Calculated properties

BCoFe (Fmmm, #69) / phonons alone in PBEsol, with the spins held in order, at 300 K / ρph(300 K) 16.13 μΩ·cm / phonon-limited electron MFP at 300 K 8.0 nm
Ni (Fm-3m) / phonons alone in PBEsol, with the spins held in order, at 300 K / ρph(300 K) 1.68 μΩ·cm / phonon-limited electron MFP at 300 K 70.6 nm; vs lab value: resistivity = 7 μΩ cm (99% Ni)
Co2Fe (I4/mmm, #139) / phonons alone in PBEsol, with the spins held in order, at 300 K / ρph(300 K) 2.53 μΩ·cm / phonon-limited electron MFP at 300 K 55.2 nm
Fe3Zn (Pm-3m, #221) / phonons alone in PBEsol, with the spins held in order, at 300 K / ρph(300 K) 13.57 μΩ·cm / phonon-limited electron MFP at 300 K 10.0 nm
Al2Co3Si (P-3m1, #164) / phonons alone in PBEsol, with the spins held in order, at 300 K / ρph(300 K) 5.26 μΩ·cm / phonon-limited electron MFP at 300 K 76.9 nm